Calculated properties

Task: estimate the BEEF-vdW result for tetragonal ordered Sc₅Hf₀.₅Zr₀.₅Ag₄ (I4/mmm, #139) (remark: doubtful: it includes the strain energy of another functional's geometry).
Answer: excess enthalpy over a mechanical mixture of P4/mmm Sc₅HfAg₄ and P4/mmm Sc₅ZrAg₄ 0.401 meV/atom